First-principles data

According to LDA, L12 Ni3Ge (111) (slab thickness = 4.1 Å) (remark: doubtful) has a WF of 5.22 eV.

At the v2-sregTM level, Ca3Ag2Zn (100) (Cmmm, No. 65) (slab thickness = 12.8 Å) shows a D(E) averaged from about 0.2 eV below to about 0.2 eV above EF of 0.838 states/eV per atom.

At the HISS level, VN (110) (I41md, No. 109) (slab thickness = 5.6 Å) shows a calculated lowest direct bandgap of 1.404 eV.

According to r²SCAN, Sc5IrNi4 (101) (P4/mmm, No. 123) (slab thickness = 9.2 Å) has a WF of 3.65 eV.